First-principles data

Within r2SCAN+rVV10, BaPdSb2 (Cmcm) is found to have a volume of 28.0 Å³ per atom. Ni3RhY2 (R-3m) was studied in r2SCAN, where its formation energy equals -0.49 eV per atom. Within PBEsol, the (013) surface of Ni2Tb2Zn (Immm) (no spin) is found to have a work function of 3.29 eV. The (211) surface of Hf2Si (I4/mcm) was studied in BEEF-vdW, on RPBE's structures, where its adsorption energy of O by BEEF-vdW equals -3.30 eV. Within r2SCAN, the (10-10) surface of Zr5AuSb3 (P63/mcm) is found to have a surface energy of 1.23 J/m². Within the study of doping limits (r2SCAN, against HSE06's band edges), AgCdGaTe3 (Cm) is found to have a n-type doping limit below the conduction-band bottom of 0.04 eV and a p-type doping limit above the valence-band top of -0.07 eV. The (110) surface of TaZn3 (Pm-3m) was studied in r2SCAN, where its work function equals 4.19 eV. witherite (BaCO3) (Pnma) (start: r²SCAN) was studied in G₀W₀@r2SCAN, where its excess of the least direct gap over the band gap by G0W0 from r2SCAN equals 0.00 eV. AuGa3Pr (I4mm) was studied in r2SCAN+rVV10, where its density equals 9.14 g/cm³, its energy above competing phases equals -26 meV/atom and its states at Fermi level equals 0.22 per eV per atom. Within r2SCAN, the (211) surface of B12Hf (Fm-3m) is found to have a surface energy of 2.96 J/m². Within r2SCAN, Au2NbTa2 (I4/mmm) is found to have a net magnetic moment of 0.00 μB per atom. Within r2SCAN, the (20-21) surface of CdLaPd (P-62m) is found to have a surface energy of 0.98 J/m².